Calculated properties

Cs2SrZn2Se3S (Cm) was studied in PET-OMat-S (machine-learned potential) (remark: without LO-TO splitting), where its top zone-centre optical mode equals 237 1/cm.